PtCu$_3$ (Pm$\bar{3}$m), Ni substitutional on Pt, 1 in 8; PBEsol; average DOS within approximately ±0.4 eV of the Fermi level: 0.556 states/eV per atom
SrScPt$_2$In (I$\bar{4}$m2), neutral Sc vacancy, 25-atom cell; r²SCAN+SOC; average DOS within approximately ±0.4 eV of the Fermi level: 0.558 states/eV per atom
orthorhombic SrCuO$_2$; mBEEF; average DOS within approximately ±0.4 eV of the Fermi level: 0.175 states/eV per atom
NbPtS$_3$Se (Pm); r²SCAN+D3(BJ); average DOS within approximately ±0.4 eV of the Fermi level: 0.392 states/eV per atom; G$_{Hill}$: 31.33 GPa; E$_{VRH}$: 76.23 GPa; polycrystalline Poisson's ratio ν (Hill average): 0.217
AuCu (Pm$\bar{3}$m), Pt substitutional on Au, 1 in 16; r²SCAN+SOC; average DOS within approximately ±0.4 eV of the Fermi level: 0.287 states/eV per atom
Hf3Zr2Se6Te4 (P3m1), Sn substituting for Zr (site 1 of 2), 1 in 6; rVV10; average DOS within approximately ±0.4 eV of the Fermi level: 0.257 states/eV per atom
Ti$_4$AuC$_2$Sb (P$\bar{6}$m2), neutral Au antisite on the Sb site, 32-atom cell; HSE06; average DOS within approximately ±0.4 eV of the Fermi level: 0.452 states/eV per atom
UAgCu$_4$ (F$\bar{4}$3m), Ta substitutional on U, 1 in 4; MS-B86bl (remark: not the ground state); average DOS within approximately ±0.4 eV of the Fermi level: 0.943 states/eV per atom; spin polarisation near the Fermi level: 58.91 %; total magnetic moment per cell: 5.226 μB; largest local spin magnetic moment μ$_{spin}$: 1.820 μB
NbRh3 (Pm-3m), Na substituting for Nb, 12.5% Na; HSE06; average DOS within approximately ±0.4 eV of the Fermi level: 0.432 states/eV per atom
Zr$_6$Ni$_2$Si$_5$Ge (P1), close pair; HSE06; average DOS within approximately ±0.4 eV of the Fermi level: 0.353 states/eV per atom
SnSTe (R3m); PBEsol; average DOS within approximately ±0.4 eV of the Fermi level: 0.370 states/eV per atom
Y5Ni2Sn (Fmmm); AM05; average DOS within approximately ±0.4 eV of the Fermi level: 1.090 states/eV per atom
Mg4Ta3TiN8 (R-3m), O substituting for N (next to 3 Mg, 2 Ta and 1 Ti), 1 in 16; HSE06 (remark: doubtful: the cell isn't fully relaxed); average DOS within approximately ±0.4 eV of the Fermi level: 0.215 states/eV per atom
LaZnSi (P$\bar{6}$m2), Li substitutional on Zn, 1 in 8; PBEsol; average DOS within approximately ±0.4 eV of the Fermi level: 0.663 states/eV per atom
Y$_2$PtSi$_3$ (P6/mmm), Ni substitutional on Pt, 1 in 4; r²SCAN+rVV10; average DOS within approximately ±0.4 eV of the Fermi level: 0.323 states/eV per atom
Ta$_2$W$_2$Mo (R$\bar{3}$m), Hf substitutional on W, 1 in 14; HSEsol; average DOS within approximately ±0.4 eV of the Fermi level: 0.522 states/eV per atom